Calculated properties

glassy B$_{0.792}$N$_{0.208}$:H (23 at.% H, mass density 2.078 g cm⁻³) by r²SCAN+rVV10 (remark: a learned potential made the glass; this method failed its lab check; its conductivities tend to be low) => vibrational thermal conductivity at 100 K in the Allen–Feldman model 0.381 W/mK, vibrational thermal conductivity at 150 K in the Allen–Feldman model 0.629 W/mK, vibrational thermal conductivity at 200 K in the Allen–Feldman model 0.854 W/mK, vibrational thermal conductivity at 250 K in the Allen–Feldman model 1.04 W/mK, vibrational thermal conductivity at 400 K in the Allen–Feldman model 1.42 W/mK, vibrational thermal conductivity at 500 K in the Allen–Feldman model 1.56 W/mK
amorphous Si49Sr30La11Mg10 oxide by HSE (remark: a learned potential made the glass) => calculated electronic gap counting tail states 5.474 eV
Si17.2La9.9Y9.5O63.4 glass by r²SCAN (remark: a learned potential made the glass) => formation energy -3.401 eV atom⁻¹
amorphous Zr50N35Ta10Si5 by r²SCAN (remark: a learned potential made the glass; this method failed its lab check) => κ$_{tot}$ at 100 K 1.26 W/mK, κ$_{tot}$ at 150 K 1.77 W/mK, κ$_{tot}$ at 200 K 2.25 W/mK, κ$_{tot}$ at 250 K 2.73 W/mK, κ$_{tot}$ at 400 K 4.18 W/mK, κ$_{tot}$ at 500 K 5.17 W/mK
glassy LaO (atomic ratio La:O = 40:60), Zr incorporated on the La site, averaged over sites by HSE (remark: this method failed its lab check; a learned potential made the glass; only 1 of 5 sites gave a value) => effective Hubbard U in charge state 0 -0.27 eV
glassy InSnAlO$_x$ (In:Sn:Al = 52:34:14) by r²SCAN (remark: a learned potential made the glass) => ε$_s$ 14.116
glassy LaSiO (atomic ratio La:Si:O = 18.2:18.2:63.6), Pt incorporated on the Si site, averaged over sites by r²SCAN (remark: the same calculation in HSE06 failed its lab check; a learned potential made the glass) => E(0/+1) - E$_{VBM}$ 0.55 eV, E(-1/0) - E$_{VBM}$ 1.33 eV, E(-2/-1) - E$_{VBM}$ 1.87 eV, E(-3/-2) - E$_{VBM}$ 3.25 eV, E(-4/-3) - E$_{VBM}$ 2.82 eV, E(-2/0) - E$_{VBM}$ 1.60 eV
glassy Si$_{0.143}$C$_{0.857}$:H (37 at.% H, mass density 2.378 g cm⁻³) by r²SCAN+rVV10 (remark: a learned potential made the glass; the glass is under strong stress; this method failed its lab check; its conductivities tend to be low) => thermal conductivity at 300 K from Allen-Feldman theory 1.11 W/mK, heat diffusivity at 300 K 0.546 mm²/s